Calculated properties

gaseous GeH2Me, name: dihydrido(methyl)germanium
functional: binary-encounter-Bethe (BEB) theory on Hartree-Fock orbitals with an ωB97M-V threshold
remark: not checked against measurements
total electron ionization (EI) cross-section maximum: 7.53 Å²
E(σ_max) for electron-impact ionization: 62 eV

beryllium-doped wurtzite ZnO (8.33% of cation sites), film orientation (0001), +1% biaxial strain, Zn44Be4O48 simulation cell, one quasi-random structure
functional: r2SCAN+rVV10
remark: not checked against measurements
ε_11^S (static, ⊥ c): 8.82
clamped static relative permittivity along the c axis: 9.69